[hybrid DFT (HSE06)] IrO₂ (space group #205): average DOS within approximately ±0.4 eV of the Fermi level = 0.531 states/eV per atom
[DFT (r2SCAN)] Sr₅Tl₃ (space group #69), neutral point defect Hᵢ, in the strontium-rich limit, using a cell of 32 atoms: ΔEf = -0.80 eV
[PET-MAD-S 1.6 (machine-learned potential)] GeLi₂RaTe₄ (space group #121): bulk modulus B = 25 GPa
[DFT (PBEsol)] Ir6CoNi (space group C2/m), neutral Co-on-Ir antisite (next to 1 Co, 8 Ir and 3 Ni), 32-atom cell, from the pure elements: ΔEf = 0.09 eV
[HSE06+D3] ordered Sn₀.₅Ge₀.₅SSe (space group #8), two-dimensional crystal, 2 monolayers: calculated minimum vertical band gap = 1.055 eV, hole eff. mass (directional harmonic avg.) = 0.503 m₀
[DFT (r2SCAN)] C₅MoTi₃V (space group #8): mean nearest-neighbour (NN) distance of vanadium for a coordination number of 6 = 2.128 angstrom, mean nearest-neighbour (NN) distance of molybdenum for a coordination number of 6 = 2.161 angstrom
[r2SCAN+rVV10] stannite Cu₂GeS₄Zn (space group #121), point defect Mo_Cu, site fraction 1/10: ΔE_sub = 2.79 eV
[DFT (PBEsol)] (110)-oriented MnRuSnTi surface (space group #216), 6.5 Å slab: average DOS within approximately ±0.2 eV of the Fermi level = 0.828 states/eV per atom, spin polarisation of the electronic states near the Fermi level = -48.04 %, maximum spin magnetic moment on a single atom = 3.355 Bohr magnetons
[hybrid DFT (HSE06)] α-O₂Te, point defect Cd_Te, site fraction 1/16: calculated widest band gap in the vicinity of the Fermi level = 2.888 eV, calculated E_LUMO − E_HOMO = 0.037 eV; vs experiment: undoped O2Te (P41212): optical gap 3.5 eV
[DFT (r2SCAN)] (110)-oriented zinc blende BeO surface, 8.1 Å slab: calculated bandgap energy = 6.48 eV; vs experiment: bulk BeO (P63mc): band gap 10.6 eV
[MS1] AlB2-type B₂Mn, point defect Cd_Mn, site fraction 1/8: average DOS within approximately ±0.4 eV of the Fermi level = 0.212 states/eV per atom, spin polarisation of the electronic states near the Fermi level = -3.68 %, net spin magnetization integrated over the cell = 4.425 Bohr magnetons, maximum spin magnetic moment on a single atom = 3.419 Bohr magnetons
[r2SCAN+D3(BJ)-ATM] NbSe2Br2 (space group C2/m), sheet, 2 layers: average electron effective mass = 1.24 m₀
[hybrid DFT (HSE06)] (101̄0)-oriented F₆Tl₂Zr surface (space group #164), 21.0 Å slab: calculated bandgap energy = 6.30 eV
[AM05] Y5S7 (space group C2/m), Br substituting for S (site 2 of 4), 1 in 21 (remark: doubtful: it includes the strain energy of another functional's geometry): ΔE_sub = 0.85 eV
[vdW-DF2] MnRu₂W (space group #225), point defect Hf_W, site fraction 1/8: average DOS within approximately ±0.4 eV of the Fermi level = 0.687 states/eV per atom, spin polarisation of the electronic states near the Fermi level = 26.57 %, net spin magnetization integrated over the cell = 34.74 Bohr magnetons, maximum spin magnetic moment on a single atom = 3.357 Bohr magnetons
[hybrid DFT (HSE06)] alpha-Rb2Te (space group Pnma), (110) surface, 9.4 Å film: calculated bandgap energy = 2.22 eV; vs experiment: bulk Rb2Te (phase not stated): band gap 3.3 eV
[PET-OMat-S (machine-learned potential)] ordered NbAs₀.₂₅P₀.₇₅ (space group #8), neutral point defect As_P (site 5 of 6), 32 atoms per supercell, pure elements as reference: ΔEf = 0.68 eV
[hybrid DFT (HSE06)] CuMgPd₂ (space group #12), point defect Co_Cu, site fraction 1/8: ΔE_sub = -0.10 eV
[WC] (001)-oriented NiPTi surface (space group #62), 10.3 Å slab: work function Φ = 3.36 eV
[hybrid DFT (HSE06)] O₇PbTi₃ (space group #11), point defect Sc_Ti (site 3 of 3), site fraction 1/12: calculated widest band gap in the vicinity of the Fermi level = 2.990 eV, calculated E_LUMO − E_HOMO = 0.000 eV
[HISS+SOC] Ti3C2N (space group C2/m), Hf substituting for Ti (site 2 of 2), 1 in 15: average DOS within approximately ±0.4 eV of the Fermi level = 0.183 states/eV per atom
[v2-sregTM] Ca4RuO6 (space group R-3c): spin polarisation of the electronic states near the Fermi level = -92.55 %, maximum spin magnetic moment on a single atom = 1.416 Bohr magnetons
[DFT (PBEsol)] Hf3ZrIn3 (space group P63/m), (0001) surface, 10.0 Å film: surface formation energy = 1.41 J/m²
[DFT (r2SCAN)] Ag₇In₃ (space group #12): average DOS within approximately ±0.4 eV of the Fermi level = 0.272 states/eV per atom